DFT results

[r2SCAN] 4H-silicon carbide (P6₃mc, no. 186), hydrogen in an interstitial position, 4H polytype, charge state -1: distance from H to Si (the nearest Si) = 1.78 Å, stretching force constant between H and Si (the nearest Si) = 0.3 eV/Å², distance from H to Si (the 2nd to 4th nearest Si) = 1.81 Å, stretching force constant between H and Si (the 2nd to 4th nearest Si) = -0.2 eV/Å², distance from H to C (the 6 nearest C) = 2.23 Å, stretching force constant between H and C (the 6 nearest C) = 3.3 eV/Å²